DFT results

| Compound | Space group | Method | Total magnetic moment per atom [Bohr magnetons per atom] |
|---|---|---|---|
| PtAlNbO6 | P-1 | r²SCAN | 0.00 |
| ordered AgGa0.5Al0.5S2 | I-4 | r²SCAN | 0.00 |
| Ag3ScGeO5 | P2/c | r²SCAN | 0.00 |
| GaHf2O4 | P1 | r²SCAN | 0.00 |
| Ag2TaSbO6 | R-3 | r²SCAN | 0.00 |
| PdSO4 | C2/c | r²SCAN | 0.00 |
| Ni6FeO7 | C2/c | r2SCAN+U | 0.00 |
| Li(CF4)3(PF6) | P-1 | r2SCAN+rVV10 | 0.00 |
| GaSn2Sb | R-3m | r2SCAN+rVV10 | 0.00 |
| ScIn3S6 | R32 | r2SCAN+rVV10 | 0.00 |
| GeSi2Te5 | Cmcm | r2SCAN+rVV10 | 0.00 |
| TiWSn2 | P-3m1 | r²SCAN | 0.05 |
| LiSc2O3 | Cmmm | r²SCAN | 0.00 |
| CoRh2Be | P4/mmm | r²SCAN | 0.85 |
| LiFeAlH6 | P31c | r²SCAN | 0.00 |
| Mn2Al13 | P-1 | r²SCAN | 0.00 |